Calculated properties

We ran transition-state theory on optB88-vdW//r²SCAN+rVV10 (no better than guessing on published processes) on the initial uptake of HfCl4 after the inhibitor (dimethylamino)trimethylsilane (100 Pa; a full layer wherever it stays) on Cu(111) (clean) vs. a-InGaZnO4 (6.9 OH nm⁻²) (precursor pressure of 10 Pa) (remark: r2SCAN+rVV10 missed its lab check on sticking probabilities; first steps on ideal surfaces, not a film's selectivity; one patch of a glass that a learned potential made; the limits are for a further step that takes 1 s or no time; the slab has a lower form; this approach missed its lab check on selectivity) and found that its lower limit of log_10[R_uptake(Cu(111))/R_uptake(InGaZnO4)] at 150 °C is 10.4, its lower limit of log_10[R_uptake(Cu(111))/R_uptake(InGaZnO4)] at 250 °C is 6.5, its lower limit of log_10[R_uptake(Cu(111))/R_uptake(InGaZnO4)] at 350 °C is 3.8, its upper end of the range of log10(rate on Cu(111) / rate on InGaZnO4) for uptake at 150 °C is 24.3, its upper end of the range of log10(rate on Cu(111) / rate on InGaZnO4) for uptake at 250 °C is 20.8 and its upper end of the range of log10(rate on Cu(111) / rate on InGaZnO4) for uptake at 350 °C is 18.4.